Computed values

1. RuYCaSrO6 in P21: r2SCAN meta-GGA formation energy -2.72 eV atom⁻¹
2. SrTeO4 in Pbcn: r2SCAN meta-GGA density ρ 5.02 g/cm3, energy relative to competing phases -112 meV/atom, cohesive energy Ec 4.53 eV atom⁻¹
3. ordered CuGa0.5Al0.5Te2 (102) in I-4: r2SCAN+rVV10 surface energy 0.56 J/m^2
4. V2B (103) in I4/m: r2SCAN meta-GGA workfunction 4.54 eV
5. LaRbSe4 (310) in P4/nbm: r2SCAN meta-GGA surface energy 0.46 J/m^2
6. BiAg3Te3 in R-3: r2SCAN meta-GGA density ρ 7.55 g/cm3, energy relative to competing phases 29 meV/atom, cohesive energy Ec 2.66 eV atom⁻¹
7. Ga2SrAs2 in P21/c: r2SCAN+rVV10 calculated minimum direct band gap 1.50 eV
8. LiPd6In8 in R-3: r2SCAN meta-GGA net magnetic moment μ 0.00 μ_B/atom
9. FeMnDy in Imma: r2SCAN meta-GGA density ρ 8.48 g/cm3, DOS at EF 1.21 per eV per atom
10. CuHoGe in P63mc: phonons alone in r2SCAN, at 300 K r2SCAN electron mean free path at 300 K 20.3 nm
11. Y8As3S4 in C2/m: r2SCAN, with independent particles 248 nm k value of the film 1.30, thin-film refractive index (n) at λ = 248 nm 2.23
12. ordered MgTe0.25Se0.5S0.25 in P-4m2: r2SCANh net magnetic moment μ 0.00 μ_B/atom